When the reaction in which the OH⁻ anion, accompanied by the N(CH3)4⁺ cation, splits the Si–C bond of Si(OSiH3)2(OH)–CH3 (a cluster model of a low-permittivity organosilicate) in water (associative reaction path, 1 M etchant as a preformed complex, 3 added explicit waters) is calculated with r2SCAN-D4/SMD//B3LYP-D4 (remark: this method missed its lab check; the change with temperature is unreliable; B3LYP-D4 and ωB97M-V disagree, so the saddle may be misplaced), the log10 of the per-bond transition state theory rate in s⁻¹ at 80 °C with 1 M preformed etchant complex is -8.2.

When the aqueous cleavage of the Si-N bond of Si(NH2)2(OH)-NHSiH3 (a cluster model of silicon nitride) by F⁻ (1 further explicit water, etchant at 1 mol/L, associative path) is calculated with DLPNO-CCSD(T)/CBS//B3LYP-D4 plus ωB97M-V/SMD solvation (remark: this method missed its lab check; the change with temperature is unreliable; with so few waters the barrier may be far off; ωB97M-V's Si-N barriers are far below those from measured etch rates), the log10 of the reaction rate per bond in 1/s from the Eyring equation at 80 °C with 1 M etchant is 4.9.

When Si(OSiH3)(OH)2–OSiH3 + H3O⁺(aq) (Si–O acid hydrolysis, SiO2 cluster model) (6 additional explicit water molecules, 1 M etchant, associative mechanism) is calculated with ωB97M-V/C-PCM//B3LYP-D4 (remark: this method missed its lab check; the change with temperature is unreliable; probably too high, as the hydronium must stay beside the bond), the log10 of the reaction rate per bond in 1/s from the Eyring equation at 80 °C with 1 M etchant is -2.1 and the log10 of the reaction rate per bond in 1/s from the Eyring equation at 160 °C with 1 M etchant is -1.4.

When the aqueous cleavage of the Si-O bond of Si(OH)-O at a corner of the cube Si8O12, whose other corners bear H (a cluster model of SiO2) by HF (3 additional explicit water molecules, 1 M etchant, associative mechanism) is calculated with LC-ωPBE-D3(BJ)/SMD//B3LYP-D4 (remark: this method missed its lab check; the change with temperature is unreliable), the log10 of the reaction rate per bond in 1/s from the Eyring equation at 80 °C with 1 M etchant is 2.0.

We ran ωB97M-V/C-PCM//B3LYP-D4 on the aqueous cleavage of the Ti-O bond of Ti(OSiH3)2(OH)-OSiH3 (a cluster model of a silicate of Ti) by water (hydrolysis pathway, in pure water, 3 extra water molecules treated explicitly) (remark: this method missed its lab check; the change with temperature is unreliable; the metal has fewer neighbors than in many solids, so may react far more easily than its film; the metal may hold too few waters; ωB97M-V's barriers on metals are below measured ones; forms with a further bridge, which can be much lower, were left out) and found that its per-bond log10 TST rate (rate in s⁻¹) in water alone at T = 80 °C is 4.0 and its per-bond log10 TST rate (rate in s⁻¹) in water alone at T = 160 °C is 3.8.

When Ge–O bond cleavage in Ge(OH)F2-OSiH3 (a cluster model of SiGe oxide) by aqueous HF2⁻ (3 additional explicit water molecules, 1 M etchant, associative mechanism) is calculated with ωB97M-V/C-PCM//B3LYP-D4 (remark: this method missed its lab check; the change with temperature is unreliable), the log10 of the reaction rate per bond in 1/s from the Eyring equation at 80 °C with 1 M etchant is 6.5.

When the Ge-Si bond-breaking step in wet etching of SiGe (modeled by the Ge(SiH3)(OH)2-SiH3 cluster) by liquid water (model with 2 extra explicit waters, reacting directly in pure water without forming an adduct) is calculated with PBE0-D3(BJ)/SMD//B3LYP-D4 (remark: this method missed its lab check; the change with temperature is unreliable; ωB97M-V's barriers for Ge and SiGe are far above those from measured etch rates), the per-bond log10 TST rate (rate in s⁻¹) in water alone at T = 80 °C is -11.9 and the per-bond log10 TST rate (rate in s⁻¹) in water alone at T = 160 °C is -8.8.

When HF/H3PO4-induced Si–N scission in Si(CH3)(OH)2-NHSiH3 (a cluster mimicking SiCN) in aqueous medium (associative reaction path, 1 M etchant as a preformed complex, 3 added explicit waters) is calculated with r2SCAN-D4/SMD//B3LYP-D4 (remark: this method missed its lab check; the change with temperature is unreliable; ωB97M-V's Si-N barriers are far below those from measured etch rates), the log10 of the per-bond transition state theory rate in s⁻¹ at 80 °C with 1 M preformed etchant complex is 7.0 and the log10 of the per-bond transition state theory rate in s⁻¹ at 160 °C with 1 M preformed etchant complex is 6.1.

When the aqueous reaction between the HF2⁻ anion and Si(SiH3)3-H (a cluster analogue of silicon) that breaks the Si–H bond (6 additional explicit water molecules, 1 M etchant, associative mechanism) is calculated with ωB97M-V/C-PCM//B3LYP-D4 (remark: this method missed its lab check; the change with temperature is unreliable), the log10 of the reaction rate per bond in 1/s from the Eyring equation at 80 °C with 1 M etchant is -5.6.

We ran LC-ωPBE-D3(BJ)/SMD//B3LYP-D4 on the aqueous reaction of H3PO4 plus H3O⁺ with B(OH)F-OSi(OH)3 (a cluster representing borosilicate glass) that breaks the B-O bond (associative reaction path, 1 M etchant as a preformed complex, 3 added explicit waters) (remark: this method missed its lab check; the change with temperature is unreliable) and found that its log10 of the per-bond transition state theory rate in s⁻¹ at 80 °C with 1 M preformed etchant complex is 3.1 and its log10 of the per-bond transition state theory rate in s⁻¹ at 160 °C with 1 M preformed etchant complex is 3.0.

When the aqueous-phase scission of the Si-O linkage by F⁻ in the Si(CH3)(OH)2-OSiH3 cluster representing a low-κ organosilicate dielectric (4 additional explicit water molecules, 1 M etchant, associative mechanism) is calculated with PBE0-D3(BJ)/SMD//B3LYP-D4 (remark: this method missed its lab check; the change with temperature is unreliable), the log10 of the reaction rate per bond in 1/s from the Eyring equation at 80 °C with 1 M etchant is 1.8.

We ran LC-ωPBE-D3(BJ)/SMD//B3LYP-D4 on the aqueous cleavage of the Hf-O bond of Hf(OH)F2-OHf(OH)3 (a cluster model of HfO2) by H3PO4 (3 further explicit waters, etchant at 1 mol/L, a path on which the metal first binds the new group) (remark: this method missed its lab check; the change with temperature is unreliable; the metal has fewer neighbors than in many solids, so may react far more easily than its film; the metal may hold too few waters; ωB97M-V's barriers on metals are below measured ones; forms with a further bridge, which can be much lower, were left out) and found that its log10 of the reaction rate per bond in 1/s from the Eyring equation at 80 °C with 1 M etchant is 4.7 and its log10 of the reaction rate per bond in 1/s from the Eyring equation at 160 °C with 1 M etchant is 5.7.